Calculated properties

Compound	Space group	Case	Theory	Remark	Highest Γ-point phonon frequency [cm^-1]
chlorogermane	Cmc21, #36	at 6 GPa	PET-OMat-S+D3(BJ) (machine-learned potential)	without LO-TO splitting	2224
TiPtAg	I4mm	-	PBEsol	without LO-TO splitting	245
V5Ir	Cmmm, #65	-	SevenNet-0 (machine-learned potential)	without LO-TO splitting	232
calcium indate	Fd-3m, #227	-1.2% biaxial strain in the (001) plane	SevenNet-0 (machine-learned potential)	without LO-TO splitting	557
Pt2NiAl3	R3m, #160	+1% biaxial strain in the (11-20) plane, other dimensions held	PBEsol	without LO-TO splitting	315
Rb2CsNbSe4	I-42m, #121	-	SevenNet-0 (machine-learned potential)	doubtful: it relaxed to a cell whose proportions differ from the given one's by over 8%; without LO-TO splitting	309
YAgOSe	R-3m, #166	-	MACE-MPA-0 (machine-learned potential)	without LO-TO splitting	446
SrIr2O6	P-31m, #162	+5.4% shear strain between [11-20] and [1-100]	r2SCAN	doubtful; without LO-TO splitting	675
AgCu2AsTe4	I-42m, #121	-	r2SCAN	without LO-TO splitting	195
Mo2WAl	P4/mmm, #123	-	PBEsol	without LO-TO splitting	339
LaPtGe2Sn	I4mm, #107	-	PBEsol	without LO-TO splitting	230
Ba4SiGeO8	Pmn21, #31	-	HSE06	without LO-TO splitting	918
Mo3Ru	Immm, #71	-	PBEsol	without LO-TO splitting	244
Pd4Mg3Al	I4/mmm, #139	-	PBEsol	without LO-TO splitting	316
black orthorhombic cesium lead iodide	-	-1% biaxial strain in the (001) plane	r2SCAN	without LO-TO splitting	116
RbNaPdC2	P3m1, #156	-	PBEsol	without LO-TO splitting	1844
Sc3InN4	Pmmm, #47	-2.4% biaxial strain in the (010) plane	PET-OMat-S+D3(BJ) (machine-learned potential)	without LO-TO splitting	649
InAlSe2	C2/c, #15	-	SG4	without LO-TO splitting	398
Ni3Pb	Pm-3m, #221	-	HSE06	without LO-TO splitting	227
BaPbBO3Br	P3, #143	-2.4% biaxial strain in the (0001) plane	PBEsol	without LO-TO splitting	1229
TiTa2Mo	Fm-3m, #225	-	PET-OMat-S (machine-learned potential)	without LO-TO splitting	223
CdMoN2	P63mc, #186	on the lattice of ZnMoN2	PET-OMat-S (machine-learned potential)	without LO-TO splitting	951
zinc oxide	P63mc, #186	+1% biaxial strain in the (11-20) plane, other dimensions held	HSE06	without LO-TO splitting	566
Ti2Rh	I4/mmm, #139	-2% uniaxial strain along [001]	PBEsol	without LO-TO splitting	350
Ca2C	Fm-3m, #225	-	r2SCAN	without LO-TO splitting	269
MgZnGe2P4	I-4, #82	-	PBEsol	without LO-TO splitting	398
RbBa2SbO	P4/mmm, #123	-	MACE-MPA-0+D3(BJ) (machine-learned potential)	without LO-TO splitting	292
CdMg4S2Se3	R3m, #160	-	PET-OMAD-S (machine-learned potential)	without LO-TO splitting	373
TiIrCoAl	F-43m, #216	at 16 GPa	SevenNet-l3i5 (machine-learned potential)	without LO-TO splitting	300
AuCrSe2	R3m	-	r2SCAN	without LO-TO splitting	285
Heusler TiCu2Al	-	-	PET-OMat-S (machine-learned potential)	without LO-TO splitting	282
TiMo2	Cmmm	-	PBEsol	without LO-TO splitting	283